Computed values

With harmonic transition-state theory on rev-vdW-DF2, we obtain for the bond scission of adsorbed CH3C(CH2)CHC(CH3)CH2O that gives CH3C(CH)CHC(CH3)CH2O* and H* on ruthenium (10-11) (remark: this method missed its lab check on barriers) a log10 of the forward rate coefficient in s⁻¹ at 200 °C of 9.2, a log10 of the forward rate coefficient in s⁻¹ at 300 °C of 9.8, a log10 of the forward rate coefficient in s⁻¹ at 400 °C of 10.2 and a base-10 logarithm of the per-site reverse rate constant in s⁻¹ at 300 °C and unit coverages of 4.3. Calculations on thermal ALD of MoSi2 on Si-terminated tetragonal MoSi2(112) using Mo(C6H6)2 and then SiH4 (doses: 10 Pa for 2 s then 100 Pa for 10 s, with 5 s purges) with a mean-field microkinetic model on rev-vdW-DF2 (worse than guessing on published processes) (remark: this model missed its lab check; the model has no sink for the precursor's carbon, so any that stays limits growth; saturation is unsure, as dense layers rebuild the surface; no growth of MoSi2; that may be false, as this functional puts deposition too far uphill; the lack of growth may be false, as a ligand can't leave in the model) yield a net areal density of Mo atoms added per cycle at 200 °C of 0.00 atoms/nm² and a net areal density of Si atoms added per cycle at 200 °C of 0.00 atoms/nm². Calculations on the reaction AlH(CH3)2* → Al(CH3)2* + H* on Al-terminated RuAl(100) with rev-vdW-DF2 (remark: this method missed its lab check) yield an activation barrier relative to the adsorbed reactant of 1.08 eV and an apparent activation barrier, referenced to the gas-phase reactant of -0.91 eV. Calculations on the reaction Ni(iPr-dad)2(g) + 4 SiH3Cl(g) → NiSi2(s) + iPr-dad(g) + CH3CHCH2(g) + CH2CCH2(g) + 2 SiCl2(g) + 2 HCN(g) + 8 H2(g) (iPr-dad: 1,4-diisopropyl-1,4-diazabutadiene) with optB88-vdW//rev-vdW-DF2 (remark: this method missed its lab check, putting depositions too far uphill) yield an electronic energy change of the reaction, ΔE of 7.94 eV, a Gibbs free energy of reaction at 200 °C and 1 bar partial pressure of each gas of -0.05 eV, a Gibbs free energy of reaction at 300 °C and 1 bar partial pressure of each gas of -1.48 eV and a Gibbs free energy of reaction at 400 °C and 1 bar partial pressure of each gas of -2.92 eV. Calculations on a Si vacancy near the interface of SiO2 on Si(001) under 1.5% biaxial tension (7.6 Å into the Si from interface 1, at a site bonded to 4 Si) with HISS (remark: one site in one model; the same calculation in HSE06 missed its lab check) yield an effective correlation energy U for defect charge q = +1 of 0.63 eV and an effective correlation energy U for defect charge q = 0 of 0.34 eV. Calculations on an O atom (of a hydroxyl; neighbours Zn at 1.93 Å (which has 4 O), Ga at 1.96 Å (6 O); H at 0.992 Å; 0.99 Å from the defect) at interstitial H (charge -1; as a hydroxyl; nearest metals Zn at 2.2 Å, Ga at 2.2 Å, Ga at 2.6 Å, Zn at 2.8 Å and In at 3.1 Å) in InGaZnO4 (amorphous) with r2SCAN (remark: not checked against measurements; a learned potential made the glass; metals trap two of the electrons, and in HSE06 such forms are almost never as stable as charge +1; includes a lasting rearrangement of the glass; without the cell's charged background, about 0.2 eV higher per unit of positive charge; with the core hole its sign may differ) yield an initial-state chemical shift of the O 1s binding energy from its mean in the defect-free film of 0.04 eV and an O 1s binding energy shift in the initial-state approximation, relative to the same atom without the defect of 0.08 eV. With optB88-vdW//r2SCAN+rVV10, we obtain for the reaction C6H6N* + H2O → aniline + OH* at a full inhibitor layer of aniline (bound by aniline + OH* → C6H6N* + H2O; 2.7 per nm²) on OH-terminated a-MoO3 (4.1 OH/nm²) as a model for molybdenum native oxide (1.46 nm² cell) (remark: r2SCAN+rVV10 missed its lab check on layers' densities and losses; one patch of a glass that a learned potential made) a reaction energy from the separated reactants to the separated products of 0.35 eV. With ωB97M-V//ωB97X-D3(BJ), we obtain for gas-phase Se⁻ loss from Se(NH2)⁻ with NH2 as the neutral fragment (remark: not checked against measurements) a dissociation energy (T = 0 K) of 2.08 eV. Calculations on the gas-phase dissociative electron attachment e⁻ + SnCl3(NEtMe) → SnCl3 + NEtMe⁻ with r2SCAN-D4//ωB97X-D3(BJ) (remark: not checked against measurements) yield a thermochemical threshold at 0 K of 1.68 eV. Calculations on [CrO2(O2)(OH)]⁻ + H2O2 = [CrO(O2)2(OH)]⁻ + H2O (aqueous) (ligand, in any protonation state: peroxide) with PBE0-D3(BJ)/SMD//B3LYP-D4 with 12 explicit outer waters (remark: not checked against measurements, and ωB97M-V/SMD's mean absolute error on binding constants is 1.8 log units) yield a decimal logarithm of the equilibrium constant K at 25 °C of 5.6. With r2SCAN, we obtain for an O atom (bonded to 2 Ga and 1 Zn; 3.54 Å from the defect) at interstitial H (charge -1; as a hydroxyl; nearest metals Ga at 2.4 Å, Zn at 2.6 Å, In at 3.0 Å, Ga at 3.1 Å and Zn at 3.3 Å) in amorphous oxide with a metal composition of In:Ga:Zn = 1:3:2 (remark: such values missed their lab check; a learned potential made the glass; metals trap two of the electrons, and in HSE06 such forms are almost never as stable as charge +1; includes a lasting rearrangement of the glass) a ¹⁷O C_Q of -3.79 MHz and an EFG tensor asymmetry of 0.81. With r2SCAN, we obtain for an O atom (bonded to 2 In, 1 Ga and 1 Zn at 2.12 to 2.20 Å) in amorphous oxide with a metal composition of In:Ga:Zn = 4:1:1 (defect-free, quenched sample 2) (remark: such values missed their lab check; a learned potential made the glass; the sign means little, as η is near 1) a ¹⁷O C_Q of 1.67 MHz and an EFG tensor asymmetry of 0.95. Calculations on TiO2:Al,H (rutile, 1 Al_Ti + 1 H_i in 8 f.u.) (lowest arrangement found, (110) film at +2% biaxial strain, space group P1, the ideal rutile cell's axes a ≤ b) with LDA (remark: not checked against measurements) yield a lattice parameter a of 4.506 Å, a lattice parameter b of 4.617 Å, a cell length c of 2.972 Å, a V/Z of 30.91 Å³ and a maximum deviation from 90° of the angles between lattice vectors of 1.1 deg. Calculations on gaseous GaHF2 with RPBE//r2SCAN+rVV10 (remark: only r2SCAN+rVV10 has a lab check's verdict) yield a dimerization energy per dimer, negative if bound of -1.19 eV. With r2SCAN-D4//ωB97X-D3(BJ), we obtain for gaseous IrHF3⁺ (singlet, cation of: trifluorohydridoiridium) a singlet-to-triplet electronic energy change of 0.31 eV. Calculations on the gas-phase ion-pair formation e⁻ + Zr(CH2Ph)Cl3 → ZrCl3⁻ + CH2Ph⁺ + e⁻ with ωB97M-V//ωB97X-D3(BJ) (remark: not checked against measurements; a ground state's spin is unsure) yield a thermochemical threshold at 0 K of 8.45 eV. With r2SCAN on r2SCAN+rVV10 geometries, we obtain for a substrate-free HfO2 film with a thickness of 6 cation layers, cut parallel to the (100) plane of the polar Pca21 crystal (polar axis c, with 1 × (O replaced by NH) on each face per 25 Å² cell) (remark: not checked against measurements; sensitive to the arrangement of H) an absolute vacuum-level difference between the two surfaces of 0.00 eV. With LAK on r2SCAN geometries, we obtain for a Ga atom (bonded to 5 O; to 4 O without the defect; 1.94 Å from the defect) at an O vacancy (charge +2; the missing O was bonded to 1 In and 2 Ga; nearest metals In at 1.8 Å, Ga at 1.9 Å, Ga at 2.2 Å, Ga at 3.5 Å and Zn at 3.7 Å) in amorphous In-Ga-Zn oxide (In:Ga:Zn = 1:2:1) (remark: such values missed their lab check; a learned potential made the glass; includes a lasting rearrangement of the glass) a ⁷¹Ga C_Q of 19.8 MHz. Calculations on an ordered monolayer of the sulfonic acid C8H18O3S (R-SO3H → RSO3* + ½ H2, R = octyl) on bare Co(0001) (3.81 molecules per nm², 1 per cell) with rev-vdW-DF2 yield a tail gauche bond count of 0 per cell, an avg. no. of bonds to substrate of 2 per molecule and an average length of the bonds between the molecule's oxygen and surface cobalt of 2.00 Å. With r2SCAN+rVV10, we obtain for (Sc, Nb) co-doped SrTiO3 perovskite (1 Sc and 1 Nb on Ti sites per 8 f.u.) (lowest arrangement found, stress-free, space group P1, pseudocubic axes a ≤ b ≤ c) (remark: not checked against measurements; functionals give different space groups) a lattice parameter a of 3.931 Å, a lattice parameter b of 3.931 Å, a cell length c of 3.932 Å, a V/Z of 60.76 Å³, an average inter-octahedral bond angle at the shared anions of 168.7 deg and a maximum deviation from 90° of the angles between lattice vectors of 0.2 deg. Calculations on gaseous SnFI3 (name: fluorotriiodotin) with PBE0-D3(BJ)//ωB97X-D3(BJ) (remark: not checked against measurements; probably a little low, as the bonds to iodine come out too short) yield a vertical electron affinity EA_v of 1.75 eV and an anion VDE of 3.23 eV. Calculations on Au_Si in beta-silicon nitride (space group P6_3/m) (charge -3, Au relaxed off the site, no free-carrier scattering, 1e20 defects/cm³, averaged over directions) with HSE06 (partly with r2SCAN force constants) + T-matrix and Boltzmann transport (remark: the same calculation in r2SCAN missed its lab check on dopants that give free carriers; the defect's scattering is probably a little low; this method makes the pure crystal's conductivity far too high) yield a 300 K lattice thermal conductivity with phonon MFPs boundary-limited to 20 nm of 14.7 W m⁻¹ K⁻¹, a 300 K lattice thermal conductivity with phonon MFPs boundary-limited to 100 nm of 23.9 W m⁻¹ K⁻¹ and a 300 K lattice thermal conductivity with phonon MFPs boundary-limited to 1000 nm of 31.6 W m⁻¹ K⁻¹. With HSE06 on r2SCAN geometries, we obtain for an O atom (neighbours Ga at 1.87 Å (which has 3 O), Zn at 1.94 Å (5 O), Zn at 2.02 Å (4 O), Zn at 2.32 Å (4 O); 2.11 Å from the defect) at an O vacancy holding one H (charge 0; as H on metal; the missing O was bonded to 1 Ga and 2 Zn; nearest metals Zn at 1.4 Å, Zn at 2.0 Å, Ga at 2.6 Å, Ga at 3.2 Å and Zn at 3.5 Å) in amorphous GaZnO_x (Ga/Zn = 1/2) (remark: a learned potential made the glass; this form is never the stable one in HSE06) a s-like net spin within the atom's PAW radius of 0.003 electrons and a p component of the local spin magnetization in the PAW sphere of 0.064 electrons. With B3LYP-D4/C-PCM, we obtain for the transition state in the aqueous cleavage of the Ge-H bond of Ge(GeH3)3-H (a cluster model of germanium) by HF (3 further explicit waters, etchant at 1 mol/L, direct path with no adduct; at this point: Ge-F forms, Ge-H breaks and H transfer) a distance between the central Ge and the leaving H of 1.786 Å, a magnitude of the unstable-mode frequency of 1073 cm^-1, a Ge-F distance (forming bond) of 2.127 Å and a ∠(incoming group···central atom–leaving group) of 179 deg.